La5Nd3O12 in No. 24, (001) slab; r2SCAN meta-GGA; γ_surf: 1.6 J/m2
LiMoN2 in R3m; r2SCAN meta-GGA; calculated density: 5.65 g/cm^3; energy above the lowest-energy combination of other phases: 45 meV/atom; cohesive energy of the solid: 4.82 eV/atom; density of states at the Fermi level: 0.59 per eV per atom